Computed values

We ran PBEsol+SOC on Pd6NiBi in #123 and found that its net magnetic moment μ is 0.15 μB/atom.